First-principles data

At the DFT (r2SCAN) level, an O atom (bonded to 1 In, 1 Ga and 1 Zn; 2.84 Å from the defect) at an O vacancy holding one H (charge +1; as H on metal; the missing O was bonded to 1 In, 1 Ga and 1 Zn; nearest metals Zn at 1.9 Å, In at 2.2 Å, Zn at 2.7 Å, Ga at 2.9 Å and In at 3.2 Å) in low-density a-InGaZnO$_{4}$ model with ρ = 5.24 g·cm⁻³ (remark: not checked against measurements; a learned potential made the glass; without the cell's charged background, about 0.2 eV higher per unit of positive charge; with the core hole its sign may differ) shows an O 1s binding energy shift in the initial-state approximation, relative to the O mean in the pristine film of 0.23 eV and a ΔE$_{B}$(O 1s, initial state) with respect to the same site in the defect-free cell of 0.25 eV.